Calculated properties

the HfMoP$_{2}$ (010) surface (No. 44) (film thickness 6.8 Å) was studied in DFT-PBE, where its average nearest-neighbor distance equals 2.505 Å, its distance between the top and bottom atomic planes of the slab equals 5.603 Å and its shortest interatomic distance d$_{min}$ equals 2.393 Å.

the InGaN$_{2}$ (100) surface (No. 31) (film thickness 6.7 Å) was studied in DFT-PBEsol, where its average nearest-neighbor distance equals 1.937 Å, its distance between the top and bottom atomic planes of the slab equals 5.331 Å and its shortest interatomic distance d$_{min}$ equals 1.839 Å.

Within DFT-PBE, the VOTe (100) surface (No. 65) (film thickness 6.4 Å) is found to have an average nearest-neighbor distance of 2.067 Å, a distance between the top and bottom atomic planes of the slab of 5.628 Å and a shortest interatomic distance d$_{min}$ of 1.715 Å.

the half-Heusler hafnium nickel tin (110) surface (No. 216) (film thickness 8.6 Å) was studied in DFT (r2SCAN), where its average nearest-neighbor distance equals 2.539 Å, its distance between the top and bottom atomic planes of the slab equals 6.815 Å and its shortest interatomic distance d$_{min}$ equals 2.457 Å.

Within DFT (LDA), the wurtzite cadmium telluride (10$\bar{1}$0) surface (No. 186) (film thickness 7.9 Å) is found to have an average nearest-neighbor distance of 2.722 Å, a distance between the top and bottom atomic planes of the slab of 5.779 Å and a shortest interatomic distance d$_{min}$ of 2.682 Å.

A sheet of epsilon-InSe (P-6m2) (2 layers) was studied in PBE+D3(BJ), where its average nearest-neighbor distance equals 2.661 Å, its vertical height h between the lowest and highest atoms equals 13.70 Å and its mean interlayer d-spacing equals 8.322 Å.

The (110) surface of AlN (Fm-3m) (10.0 Å film) was studied in DFT (r2SCAN), where its average nearest-neighbor distance equals 1.957 Å, its distance between the top and bottom atomic planes of the slab equals 8.475 Å and its shortest interatomic distance d$_{min}$ equals 1.916 Å.

Within DFT-PBEsol, the θ-Al$_{2}$Cu (101) surface (film thickness 7.5 Å) is found to have an average nearest-neighbor distance of 2.487 Å, a distance between the top and bottom atomic planes of the slab of 6.167 Å and a shortest interatomic distance d$_{min}$ of 2.432 Å.

the magnesium germanium nitride (11$\bar{2}$0) surface (No. 156) (film thickness 4.9 Å) was studied in DFT-PBE, where its average nearest-neighbor distance equals 1.863 Å, its distance between the top and bottom atomic planes of the slab equals 3.533 Å and its shortest interatomic distance d$_{min}$ equals 1.746 Å.

Within DFT-PBE, the (11-20) surface of InGaNAs (P3m1) (3.7 Å film) is found to have an average nearest-neighbor distance of 2.095 Å, a distance between the top and bottom atomic planes of the slab of 3.053 Å and a shortest interatomic distance d$_{min}$ of 1.879 Å.

A (100)-oriented surface of umangite (Cu$_{3}$Se$_{2}$) (film thickness 12.8 Å) was studied in DFT-PBE, where its average nearest-neighbor distance equals 2.381 Å, its distance between the top and bottom atomic planes of the slab equals 12.50 Å and its shortest interatomic distance d$_{min}$ equals 2.314 Å.

A freestanding sheet of BiSb$_{3}$Te$_{6}$ (No. 6) (N = 2 layers) was studied in PBE+D3(BJ), where its average nearest-neighbor distance equals 3.026 Å, its vertical height h between the lowest and highest atoms equals 17.49 Å and its mean interlayer d-spacing equals 10.05 Å.

Within DFT-PBE, the cubic ruthenium ditelluride (001) surface (film thickness 12.9 Å) is found to have an average nearest-neighbor distance of 2.611 Å, a distance between the top and bottom atomic planes of the slab of 11.28 Å and a shortest interatomic distance d$_{min}$ of 2.535 Å.

the tellurium-I (0001) surface (film thickness 7.9 Å) was studied in DFT-PBE (remark: doubtful), where its average nearest-neighbor distance equals 2.785 Å and its shortest interatomic distance d$_{min}$ equals 2.785 Å.

Within DFT (r2SCAN), the alpha-lead(II) fluoride (001) surface (film thickness 11.5 Å) is found to have an average nearest-neighbor distance of 2.381 Å, a distance between the top and bottom atomic planes of the slab of 9.699 Å and a shortest interatomic distance d$_{min}$ of 2.269 Å.

the Ga$_{2}$Al$_{2}$N$_{3}$P (11$\bar{2}$0) surface (No. 156) (film thickness 6.6 Å) was studied in DFT-PBE, where its average nearest-neighbor distance equals 1.920 Å, its distance between the top and bottom atomic planes of the slab equals 6.492 Å and its shortest interatomic distance d$_{min}$ equals 1.799 Å.

Within DFT-PBE, the Li$_{3}$In (100) surface (No. 139) (film thickness 4.2 Å) is found to have an average nearest-neighbor distance of 2.840 Å, a distance between the top and bottom atomic planes of the slab of 3.042 Å and a shortest interatomic distance d$_{min}$ of 2.806 Å.

the ZnSiCl$_{6}$ (10$\bar{1}$0) surface (No. 148) (film thickness 5.3 Å) was studied in DFT-PBE (remark: doubtful: the cells may differ in a second way, such as a distortion that only some of them made, so their differences needn't come from the stated change), where its average nearest-neighbor distance equals 2.117 Å, its distance between the top and bottom atomic planes of the slab equals 9.707 Å and its shortest interatomic distance d$_{min}$ equals 2.032 Å.

Within DFT-PBEsol, the Ni$_{2}$InBi (100) surface (No. 31) (film thickness 4.0 Å) is found to have an average nearest-neighbor distance of 2.496 Å, a distance between the top and bottom atomic planes of the slab of 3.596 Å and a shortest interatomic distance d$_{min}$ of 2.445 Å.

The (11-20) surface of wurtzite InN (P63mc) (3.6 Å film) was studied in DFT-PBE, where its average nearest-neighbor distance equals 2.068 Å, its distance between the top and bottom atomic planes of the slab equals 1.827 Å and its shortest interatomic distance d$_{min}$ equals 2.068 Å.

the HfZrNbN$_{3}$ (110) surface (No. 107) (film thickness 6.7 Å) was studied in DFT-PBEsol, where its average nearest-neighbor distance equals 2.160 Å, its distance between the top and bottom atomic planes of the slab equals 4.688 Å and its shortest interatomic distance d$_{min}$ equals 2.013 Å.

The (11-20) surface of In3Ga2P2As3 (R3m) (6.2 Å film) was studied in DFT (r2SCAN), where its average nearest-neighbor distance equals 2.469 Å, its distance between the top and bottom atomic planes of the slab equals 4.825 Å and its shortest interatomic distance d$_{min}$ equals 2.351 Å.

the fcc zirconium (111) surface (film thickness 10.3 Å) was studied in DFT-PBEsol, where its average nearest-neighbor distance equals 3.046 Å, its distance between the top and bottom atomic planes of the slab equals 7.495 Å and its shortest interatomic distance d$_{min}$ equals 3.046 Å.

Within DFT (r2SCAN), the NiPdSi$_{2}$ (100) surface (No. 4) (film thickness 4.5 Å) is found to have an average nearest-neighbor distance of 2.380 Å, a distance between the top and bottom atomic planes of the slab of 2.588 Å and a shortest interatomic distance d$_{min}$ of 2.327 Å.